An O atom (bonded to 3 Ga; 2.66 Å from the defect) at interstitial H (charge -1; as a hydroxyl; nearest metals Ga at 2.4 Å, Ga at 2.4 Å, Ga at 2.5 Å, Ga at 2.8 Å and Ga at 3.2 Å) in amorphous Ga2O3 was studied in r2SCAN meta-GGA (remark: not checked against measurements; a learned potential made the glass; metals trap two of the electrons, and in HSE06 such forms are almost never as stable as charge +1; includes a lasting rearrangement of the glass; without the cell's charged background, about 0.2 eV higher per unit of positive charge; with the core hole its sign may differ), where its initial-state O 1s binding-energy shift (relative to its element's mean in the defect-free film) equals 0.35 eV and its initial-state O 1s binding-energy shift (relative to the same atom without the defect) equals 0.10 eV.
An O atom (neighbours Ga at 1.83 Å (which has 4 O), Ga at 1.86 Å (4 O), Ga at 1.89 Å (4 O)) in amorphous Ga-Zn-O with Ga:Zn = 2:1 (defect-free, melt-quenched sample 2) was studied in r2SCAN meta-GGA (remark: not checked against measurements; a learned potential made the glass), where its initial-state O 1s binding-energy shift (relative to its element's mean in the defect-free film) equals 0.23 eV.
Within r2SCAN meta-GGA, an O atom (bonded to 1 In and 2 Ga; 2.45 Å from the defect) at an O vacancy (charge 0; the missing O was bonded to 1 In and 2 Ga; nearest metals Ga at 1.5 Å, In at 1.9 Å, Ga at 2.7 Å, Zn at 3.2 Å and Zn at 3.3 Å) in amorphous InGaZnO4 of low density (4.75 g/cm³) (remark: not checked against measurements; a learned potential made the glass; with the core hole its sign may differ) is found to have an initial-state O 1s binding-energy shift (relative to its element's mean in the defect-free film) of 0.07 eV and an initial-state O 1s binding-energy shift (relative to the same atom without the defect) of 0.07 eV.
An O atom (bonded to 3 In; 3.93 Å from the defect) at an O vacancy holding two H (charge +2; as one H on metal and a hydroxyl; the missing O was bonded to 4 In; nearest metals In at 2.1 Å, In at 2.5 Å, In at 2.8 Å, In at 2.9 Å and In at 3.5 Å) in amorphous In2O3 was studied in r2SCAN meta-GGA (remark: not checked against measurements; a learned potential made the glass; without the cell's charged background, about 0.2 eV higher per unit of positive charge; with the core hole its sign may differ), where its initial-state O 1s binding-energy shift (relative to its element's mean in the defect-free film) equals -0.23 eV and its initial-state O 1s binding-energy shift (relative to the same atom without the defect) equals 0.12 eV.
An O atom (bonded to 4 Zn; 3.78 Å from the defect) at an O vacancy holding one H (charge -1; as H on metal; the missing O was bonded to 1 In and 3 Zn; nearest metals In at 1.4 Å, Zn at 1.8 Å, Zn at 2.1 Å, Zn at 2.7 Å and Zn at 3.3 Å) in amorphous In-Zn-O with In:Zn = 1:3 was studied in r2SCAN meta-GGA (remark: not checked against measurements; a learned potential made the glass; it may ionize in a larger cell; metals trap two of the electrons, and in HSE06 such forms are almost never as stable as charge +1; without the cell's charged background, about 0.2 eV higher per unit of positive charge; with the core hole its sign may differ), where its initial-state O 1s binding-energy shift (relative to its element's mean in the defect-free film) equals -0.45 eV and its initial-state O 1s binding-energy shift (relative to the same atom without the defect) equals -0.28 eV.
Within r2SCAN meta-GGA, an O atom (bonded to 3 In and 1 Zn; 3.97 Å from the defect) at interstitial H (charge -1; as H on metal; nearest metals Zn at 1.6 Å, In at 2.3 Å, In at 2.5 Å, Zn at 2.8 Å and In at 3.1 Å) in amorphous In-Zn-O with In:Zn = 1:2 (remark: not checked against measurements; a learned potential made the glass; the structure isn't a minimum in HSE06; usually not the lowest form at this charge; includes a lasting rearrangement of the glass; without the cell's charged background, about 0.2 eV higher per unit of positive charge; with the core hole its sign may differ) is found to have an initial-state O 1s binding-energy shift (relative to its element's mean in the defect-free film) of -0.36 eV and an initial-state O 1s binding-energy shift (relative to the same atom without the defect) of -0.30 eV.
Within r2SCAN meta-GGA, an O atom (neighbours Zn at 1.87 Å (which has 4 O), In at 2.06 Å (5 O), In at 2.08 Å (6 O)) in amorphous oxide with a metal composition of In:Ga:Zn = 4:2:3 (defect-free, melt-quenched sample 2) (remark: not checked against measurements; a learned potential made the glass) is found to have an initial-state O 1s binding-energy shift (relative to its element's mean in the defect-free film) of -0.48 eV.
An O atom (bonded to 1 In and 2 Ga; 2.55 Å from the defect) at interstitial H (charge +1; as a hydroxyl; nearest metals Ga at 2.6 Å, In at 2.6 Å, Ga at 2.7 Å, In at 2.8 Å and In at 3.0 Å) in amorphous oxide with a metal composition of In:Ga:Zn = 2:3:1 was studied in r2SCAN meta-GGA (remark: not checked against measurements; a learned potential made the glass; without the cell's charged background, about 0.2 eV higher per unit of positive charge; with the core hole its sign may differ), where its initial-state O 1s binding-energy shift (relative to its element's mean in the defect-free film) equals -0.23 eV and its initial-state O 1s binding-energy shift (relative to the same atom without the defect) equals -0.28 eV.
Within r2SCAN meta-GGA, an O atom (bonded to 3 Ga; 3.42 Å from the defect) at interstitial H (charge +1; as a hydroxyl; nearest metals Zn at 2.4 Å, Ga at 2.6 Å, Ga at 2.6 Å, Zn at 2.8 Å and Zn at 2.8 Å) in amorphous Ga-Zn-O with Ga:Zn = 5:1 (remark: not checked against measurements; a learned potential made the glass; without the cell's charged background, about 0.2 eV higher per unit of positive charge; with the core hole its sign may differ) is found to have an initial-state O 1s binding-energy shift (relative to its element's mean in the defect-free film) of -0.35 eV and an initial-state O 1s binding-energy shift (relative to the same atom without the defect) of 0.12 eV.
An O atom (bonded to 2 In, 1 Ga and 1 Zn; 3.56 Å from the defect) at interstitial H (charge -1; as a hydroxyl; nearest metals Ga at 2.3 Å, Zn at 2.5 Å, Ga at 2.6 Å, In at 2.8 Å and In at 2.8 Å) in amorphous oxide with a metal composition of In:Ga:Zn = 3:2:1 was studied in r2SCAN meta-GGA (remark: not checked against measurements; a learned potential made the glass; metals trap two of the electrons, and in HSE06 such forms are almost never as stable as charge +1; includes a lasting rearrangement of the glass; without the cell's charged background, about 0.2 eV higher per unit of positive charge; with the core hole its sign may differ), where its initial-state O 1s binding-energy shift (relative to its element's mean in the defect-free film) equals 0.21 eV and its initial-state O 1s binding-energy shift (relative to the same atom without the defect) equals -0.05 eV.
An O atom (bonded to 2 In and 2 Ga; 3.92 Å from the defect) at interstitial H (charge -1; as a hydroxyl; nearest metals Ga at 2.4 Å, In at 2.5 Å, In at 2.8 Å, Ga at 2.9 Å and Ga at 3.0 Å) in amorphous In-Ga-O with In:Ga = 1:2 was studied in r2SCAN meta-GGA (remark: not checked against measurements; a learned potential made the glass; it may ionize in a larger cell; metals trap two of the electrons, and in HSE06 such forms are almost never as stable as charge +1; without the cell's charged background, about 0.2 eV higher per unit of positive charge; with the core hole its sign may differ), where its initial-state O 1s binding-energy shift (relative to its element's mean in the defect-free film) equals 0.52 eV and its initial-state O 1s binding-energy shift (relative to the same atom without the defect) equals 0.04 eV.
Within r2SCAN meta-GGA, an O atom (bonded to 3 In; 3.63 Å from the defect) at interstitial H (charge +1; as a hydroxyl; nearest metals Ga at 2.5 Å, Ga at 2.6 Å, In at 2.7 Å, In at 2.8 Å and In at 2.9 Å) in amorphous In-Ga oxide (In:Ga = 2:1) (remark: not checked against measurements; a learned potential made the glass; without the cell's charged background, about 0.2 eV higher per unit of positive charge; with the core hole its sign may differ) is found to have an initial-state O 1s binding-energy shift (relative to its element's mean in the defect-free film) of -0.21 eV and an initial-state O 1s binding-energy shift (relative to the same atom without the defect) of 0.05 eV.
Within r2SCAN meta-GGA, an O atom (bonded to 2 In and 1 Zn; 3.84 Å from the defect) at an O vacancy (charge 0; the missing O was bonded to 2 In and 1 Ga; nearest metals Ga at 1.6 Å, In at 1.7 Å, In at 2.2 Å, Zn at 2.7 Å and Ga at 2.7 Å) in amorphous In-Ga-Zn oxide (In:Ga:Zn = 1:3:2) (remark: not checked against measurements; a learned potential made the glass; with the core hole its sign may differ) is found to have an initial-state O 1s binding-energy shift (relative to its element's mean in the defect-free film) of -1.11 eV and an initial-state O 1s binding-energy shift (relative to the same atom without the defect) of -0.16 eV.
Within r2SCAN meta-GGA, an O atom (bonded to 3 In and 1 Ga; 2.82 Å from the defect) at an O vacancy (charge 0; the missing O was bonded to 3 In and 1 Ga; nearest metals In at 1.9 Å, In at 2.2 Å, In at 2.5 Å, Ga at 3.1 Å and Ga at 3.5 Å) in amorphous In-Ga-O with In:Ga = 3:1 (remark: not checked against measurements; a learned potential made the glass; it may ionize in a larger cell; includes a lasting rearrangement of the glass; with the core hole its sign may differ) is found to have an initial-state O 1s binding-energy shift (relative to its element's mean in the defect-free film) of 0.10 eV and an initial-state O 1s binding-energy shift (relative to the same atom without the defect) of -0.19 eV.
An O atom (bonded to 2 In and 1 Zn; 2.61 Å from the defect) at interstitial H (charge +1; as a hydroxyl; nearest metals Zn at 2.5 Å, Zn at 2.5 Å, Zn at 2.5 Å, Ga at 3.2 Å and Ga at 3.2 Å) in amorphous oxide with a metal composition of In:Ga:Zn = 1:2:1 was studied in r2SCAN meta-GGA (remark: not checked against measurements; a learned potential made the glass; without the cell's charged background, about 0.2 eV higher per unit of positive charge; with the core hole its sign may differ), where its initial-state O 1s binding-energy shift (relative to its element's mean in the defect-free film) equals 0.01 eV and its initial-state O 1s binding-energy shift (relative to the same atom without the defect) equals 0.06 eV.
Within r2SCAN meta-GGA, an O atom (of a hydroxyl; neighbours In at 2.13 Å (which has 5 O), In at 2.16 Å (6 O); H at 0.973 Å; 0.97 Å from the defect) at interstitial H (charge +1; as a hydroxyl; nearest metals In at 2.6 Å, In at 2.7 Å, Ga at 2.9 Å, In at 3.0 Å and Ga at 3.1 Å) in amorphous oxide with a metal composition of In:Ga:Zn = 3:1:2 (remark: not checked against measurements; a learned potential made the glass; without the cell's charged background, about 0.2 eV higher per unit of positive charge; with the core hole its sign may differ) is found to have an initial-state O 1s binding-energy shift (relative to its element's mean in the defect-free film) of 0.98 eV and an initial-state O 1s binding-energy shift (relative to the same atom without the defect) of 1.41 eV.